DFT results

Task: estimate the transition-state theory on optB88-vdW//r2SCAN+rVV10 result for the reaction [C4H7O2]* + MoO2Cl2 → Cl* + [C4H7O2]MoO2Cl* at a full inhibitor layer of butanoic acid (bound by nPrCOOH → C4H7O2* + ½ H2; 5.6 per nm²), less one molecule per cell, on pristine TiN(100) (1.78 nm² cell, gas at 10 Pa) (remark: not checked against measurements; from a constrained structure, not a true saddle; in the adsorbed product the ligand only bridges to the surface; no saddle was found; the adsorbed precursor is ionized, so this holds only at about one per cell; the product can fall back, so it assumes a further step that takes 1 s; with estimated vibrations).
Answer: log10 of net reaction events per site per second at 250 °C, disregarding competing reactions 1.9, log10 of net reaction events per site per second at 400 °C, disregarding competing reactions -1.9 and log10 of net reaction events per site per second at 550 °C, disregarding competing reactions -4.3

Q: What does transition-state theory on r2SCAN+rVV10 give for the reaction RuCp2 → C10H9Ru* + H* (by C-H scission, with the H going to the surface's O; RuCp2 = bis(cyclopentadienyl)ruthenium) on W(110) surface covered by half a monolayer of oxygen on triply coordinated sites in a (2×1) pattern (1.13 nm² cell, gas at 10 Pa) (remark: this method missed its lab check on sticking probabilities; the product can fall back, so it assumes a further step that takes 1 s; with estimated vibrations)?
A: The log10 of net reaction events per site per second at 150 °C, disregarding competing reactions is -7.2, the log10 of net reaction events per site per second at 250 °C, disregarding competing reactions is -8.4, the log10 of net reaction events per site per second at 350 °C, disregarding competing reactions is -9.1 and the log10 of net reaction events per site per second at 450 °C, disregarding competing reactions is -9.6.

Task: estimate the transition-state theory on ωB97M-V//r2SCAN+rVV10 result for the reaction [C7H5O2]* + Ru(tmm)(CO)3 → [C7H5O2]Ru(tmm)(CO)2* + CO (Ru(tmm)(CO)3 = tricarbonyl(trimethylenemethane)ruthenium) at a full inhibitor layer of benzoic acid (bound by PhCOOH + OH* → C7H5O2* + H2O; 3.4 per nm²), less one molecule per cell, on amorphous SiO2 with 4.1 OH/nm² (1.45 nm² cell, gas at 10 Pa) (remark: not checked against measurements; an unconfirmed saddle; one patch of a glass that a learned potential made; the slab has a lower form; with estimated vibrations).
Answer: log10 of net reaction events per site per second at 150 °C, disregarding competing reactions -10.2, log10 of net reaction events per site per second at 250 °C, disregarding competing reactions -8.1 and log10 of net reaction events per site per second at 350 °C, disregarding competing reactions -6.7

Q: What does transition-state theory on r2SCAN+rVV10 give for the reaction Ru(acac)2(CO)2 → Ru(acac)2(CO)* + CO* (Ru(acac)2(CO)2 = bis(acetylacetonato)dicarbonylruthenium) at a full inhibitor layer of acetic acid (bound by AcOH → C2H3O2* + ½ H2; 7.6 per nm²), less one molecule per cell, on clean ruthenium (0001) surface (1.57 nm² cell, gas at 10 Pa) (remark: not checked against measurements; a higher saddle may lie on the way; from a constrained structure, not a true saddle; the inhibitors move aside, over an unknown barrier; the product can fall back, so it assumes a further step that takes 1 s; the top may be a constrained point on the way into the layer; with estimated vibrations)?
A: The log10 of net reaction events per site per second at 150 °C, disregarding competing reactions is -23.2, the log10 of net reaction events per site per second at 250 °C, disregarding competing reactions is -21.8 and the log10 of net reaction events per site per second at 350 °C, disregarding competing reactions is -20.8.

Task: estimate the transition-state theory on rev-vdW-DF2//r2SCAN+rVV10 result for the reaction Ru(EtCp)2 → C14H17Ru* + H* (by C-H scission; Ru(EtCp)2 = bis(ethylcyclopentadienyl)ruthenium) at a full inhibitor layer of (dimethylamino)trimethylsilane (bound by SiMe3(NMe2) → SiC4H12N* + CH3*; 1.1 per nm²) on bare WC(0001), W-terminated (0.88 nm² cell, gas at 10 Pa) (remark: not checked against measurements; an unconfirmed saddle; assumes that the H is carried off; crowded by its periodic images; with estimated vibrations).
Answer: log10 of net reaction events per site per second at 150 °C, disregarding competing reactions 3.2, log10 of net reaction events per site per second at 250 °C, disregarding competing reactions 2.4 and log10 of net reaction events per site per second at 350 °C, disregarding competing reactions 1.9

Task: estimate the transition-state theory on rev-vdW-DF2//r2SCAN+rVV10 result for the reaction C2H5* → C2H4 + H* at a full inhibitor layer of iodoethane (bound by EtI → C2H5* + I*; 2.6 per nm²) on bare Mo(110) (1.54 nm² cell) (remark: r2SCAN+rVV10 missed its lab check on layers' densities and losses; the loss may only thin the layer).
Answer: log10 of net reaction events per site per second at 150 °C, disregarding competing reactions 5.0, log10 of net reaction events per site per second at 250 °C, disregarding competing reactions 7.3, log10 of net reaction events per site per second at 350 °C, disregarding competing reactions 8.8 and log10 of net reaction events per site per second at 450 °C, disregarding competing reactions 9.9

Task: estimate the transition-state theory on r2SCAN+rVV10 result for the reaction O-H* + RuO4 → O-RuO3(OH)* on GaN(0001) with θ(OH) = 0.75 and θ(H2O) = 0.25 per top-layer Ga atom (1.05 nm² cell, gas at 10 Pa) (remark: this method missed its lab check on sticking probabilities; a higher saddle may lie on the way; a lower path may exist; other bonds change too; the polar slab has an unscreened field; the product can fall back, so it assumes a further step that takes 1 s; the slab has a lower form).
Answer: log10 of net reaction events per site per second at 150 °C, disregarding competing reactions -17.1, log10 of net reaction events per site per second at 250 °C, disregarding competing reactions -16.3, log10 of net reaction events per site per second at 350 °C, disregarding competing reactions -15.8 and log10 of net reaction events per site per second at 450 °C, disregarding competing reactions -15.4

Task: estimate the transition-state theory on optB88-vdW//r2SCAN+rVV10 result for the reaction O-H* + Ru(tmm)(CO)3 → O-Ru(CO)3(tmm·H)* (Ru(tmm)(CO)3 = tricarbonyl(trimethylenemethane)ruthenium) at a full inhibitor layer of (dimethylamino)trimethylsilane (bound by SiMe3(NMe2) + H* → SiC3H9* + C2H7N; 2.8 per nm²) on (0001) surface of wurtzite CoO bearing 5.7 bridging OH groups per square nanometre, representing cobalt native oxide (1.40 nm² cell, gas at 10 Pa) (remark: not checked against measurements; from a constrained structure, not a true saddle; the final products' energy is unknown; this method nearly closes the oxide's gap; with estimated vibrations).
Answer: log10 of net reaction events per site per second at 150 °C, disregarding competing reactions -52.6, log10 of net reaction events per site per second at 250 °C, disregarding competing reactions -42.7 and log10 of net reaction events per site per second at 350 °C, disregarding competing reactions -35.9

Task: estimate the transition-state theory on rev-vdW-DF2//r2SCAN+rVV10 result for the reaction Mo(CO)2(NO)* + H2 → MoH(CO)2(NO)* + H* (with that H on an atom that held the fragment) on β-Si3N4(0001) with 6.0 OH and 6.0 NH per nm², carrying the product of O-H* + Mo(MeCp)(CO)2(NO) → O-Mo(CO)2(NO)* + MeCpH (1.50 nm² cell, gas at 10 Pa) (remark: not checked against measurements; the precursor's own reaction is doubtful; the product can fall back, so it assumes a further step that takes 1 s; the slab has a lower form; with estimated vibrations).
Answer: log10 of net reaction events per site per second at 150 °C, disregarding competing reactions -19.6, log10 of net reaction events per site per second at 250 °C, disregarding competing reactions -17.8, log10 of net reaction events per site per second at 350 °C, disregarding competing reactions -16.6 and log10 of net reaction events per site per second at 450 °C, disregarding competing reactions -15.7

Q: What does transition-state theory on r2SCAN+rVV10 give for the reaction Hf(NMe2)4 → HfC8H24N4(H)* (in which the surface's O-H bond parts, with what it took from the surface in brackets; Hf(NMe2)4 = tetrakis(dimethylamido)hafnium) at a full inhibitor layer of (dimethylamino)dimethyl(3,3,3-trifluoropropyl)silane (bound by SiMe2(C2H4CF3)(NMe2) + H* → SiC5H10F3* + C2H7N; 1.7 per nm²) on amorphous HfO2 with 6.7 OH/nm² (1.19 nm² cell, gas at 10 Pa) (remark: not checked against measurements; a product has no bond to the surface, and might desorb; one patch of a glass that a learned potential made; the product can fall back, so it assumes a further step that takes 1 s; with estimated vibrations)?
A: The log10 of net reaction events per site per second at 150 °C, disregarding competing reactions is -19.1, the log10 of net reaction events per site per second at 250 °C, disregarding competing reactions is -19.4 and the log10 of net reaction events per site per second at 350 °C, disregarding competing reactions is -19.6.

Q: What does transition-state theory on optB88-vdW//r2SCAN+rVV10 give for the reaction C6H6N* + H2 → aniline + H* at a full inhibitor layer of aniline (bound by aniline → C6H6N* + H*; 4.5 per nm²) on bare C54-TiSi2(001) (1.57 nm² cell, gas at 10 Pa) (remark: r2SCAN+rVV10 missed its lab check on layers' densities and losses; other bonds change too; the loss may only thin the layer; the slab has a lower form)?
A: The log10 of net reaction events per site per second at 150 °C, disregarding competing reactions is -13.2, the log10 of net reaction events per site per second at 250 °C, disregarding competing reactions is -9.3, the log10 of net reaction events per site per second at 350 °C, disregarding competing reactions is -6.7 and the log10 of net reaction events per site per second at 450 °C, disregarding competing reactions is -4.9.

Task: estimate the transition-state theory on HSE06-D3(BJ)//r2SCAN+rVV10 result for the reaction Ru(EtCp)2 → C14H17Ru* + H* (by C-H scission, and then H2O leaves to the gas; Ru(EtCp)2 = bis(ethylcyclopentadienyl)ruthenium) at a full inhibitor layer of (dimethylamino)trimethylsilane (bound by SiMe3(NMe2) + H* → SiC3H9* + C2H7N; 2.7 per nm²) on OH-terminated a-MoO3 (4.1 OH/nm²) as a model for molybdenum native oxide (1.46 nm² cell, gas at 10 Pa) (remark: not checked against measurements; from a constrained structure, not a true saddle; one patch of a glass that a learned potential made; with estimated vibrations).
Answer: log10 of net reaction events per site per second at 150 °C, disregarding competing reactions -12.3, log10 of net reaction events per site per second at 250 °C, disregarding competing reactions -10.1 and log10 of net reaction events per site per second at 350 °C, disregarding competing reactions -8.6